First-principles data

With MACE-MPA-0 (machine-learned potential), we obtain for ScGaGeSiO7 (space group P1) (under biaxial strain of -2% in the (001) plane) an energy relative to the unstrained cell of 6.770 meV/atom and a mean in-plane stress, positive in tension of -4.708 GPa.
With SevenNet-0 (machine-learned potential), we obtain for a free-standing 2D crystal of NbSe2 (niobium selenide) (in-plane ε_xx = ε_yy = +2.4%) an energy relative to the unstrained cell of 12.43 meV/atom and a mean in-plane stress, positive in tension of 2.320 N/m.
Calculations on rock-salt BaSe (space group Fm-3m) (+3.6% uniaxial strain along [111], other dimensions held) with PET-OMat-S (machine-learned potential) yield an energy relative to the unstrained cell of 8.265 meV/atom and a uniaxial stress, positive in tension of 1.955 GPa.
With PET-OMat-S (machine-learned potential), we obtain for NiCu7 intermetallic (space group C2/m) ((001) in-plane biaxial strain of +2.4%, no out-of-plane cell relaxation) an energy relative to the unstrained cell of 13.77 meV/atom and a mean in-plane stress, positive in tension of 7.336 GPa.
With DFT-PBE, we obtain for GaSb (gallium antimonide) (under biaxial strain of -0.75% in the (110) plane) an energy relative to the unstrained cell of 1.139 meV/atom and a mean in-plane stress, positive in tension of -0.747 GPa.
With PET-OMat-S (machine-learned potential), we obtain for a free-standing 2D crystal of Ge2TeSe (uniaxial Δa/a_0 = +2%, with a the shortest lattice vector) an energy relative to the unstrained cell of 1.504 meV/atom and a uniaxial stress, positive in tension of 0.495 N/m.
With rigid-ion Morse (force field), we obtain for Si2GeO6 (space group C222) (under biaxial strain of +1% in the (001) plane) an energy relative to the unstrained cell of 1.207 meV/atom and a mean in-plane stress, positive in tension of 1.292 GPa.
Calculations on SrRuO3 (strontium ruthenium oxide) (space group I4/mcm) ((001) in-plane biaxial strain of +1%, no out-of-plane cell relaxation) with MACE-MPA-0 (machine-learned potential) yield an energy relative to the unstrained cell of 2.594 meV/atom and a mean in-plane stress, positive in tension of 3.242 GPa.
Calculations on SnSiGe2 (space group P-4m2) (under uniaxial strain of -2% in the [100] direction) with DFT (LDA) yield an energy relative to the unstrained cell of 3.550 meV/atom and a uniaxial stress, positive in tension of -2.260 GPa.
Calculations on PbSiGe2 (space group Pmm2) (under uniaxial strain of +3% in the [100] direction) with DFT-PBE yield an energy relative to the unstrained cell of 5.312 meV/atom and a uniaxial stress, positive in tension of 2.049 GPa.
With DFT-PBE, we obtain for BaSrZr2O6 (barium strontium zirconium oxide) (space group P4/mmm) ((110) in-plane biaxial strain of -2.4%, no out-of-plane cell relaxation) (remark: doubtful) an energy relative to the unstrained cell of 21.35 meV/atom.
Calculations on HfZrTiSiO8 (space group I-4m2) (under biaxial strain of +1.6% in the (001) plane) with CHGNet 0.3.0 (machine-learned potential) yield an energy relative to the unstrained cell of 5.395 meV/atom and a mean in-plane stress, positive in tension of 4.417 GPa.
With DFT-PBEsol, we obtain for Cd2InGa3O8 (cadmium indium gallium oxide) (space group R-3m) (under biaxial strain of +2.4% in the (0001) plane) an energy relative to the unstrained cell of 10.71 meV/atom and a mean in-plane stress, positive in tension of 6.041 GPa.
Calculations on L10 NiZn (under biaxial strain of -0.8% in the (001) plane) with PET-OMAD-S (machine-learned potential) yield an energy relative to the unstrained cell of 0.772 meV/atom and a mean in-plane stress, positive in tension of -1.258 GPa.
Calculations on pyrochlore Y2Hf2O7 (space group Fd-3m) (uniaxial [110] strain of +1%, laterally clamped) with PET-OMat-S (machine-learned potential) yield an energy relative to the unstrained cell of 1.197 meV/atom and a uniaxial stress, positive in tension of 2.868 GPa.
With DFT (LDA), we obtain for Ga2TeSe (space group P3m1) (under biaxial strain of +0.8% in the (0001) plane) an energy relative to the unstrained cell of 0.939 meV/atom and a mean in-plane stress, positive in tension of 0.772 GPa.